First-principles data

[DFT (r2SCAN)] Ho2Pt (Pnma): Fermi speed = 2.71 10⁵ m/s
[DFT (r2SCAN)] Ti3Ni20P6 (Fm-3m): Fermi speed = 1.19 10⁵ m/s
[DFT (r2SCAN)] AlHo2 (Pnma): Fermi speed = 2.97 10⁵ m/s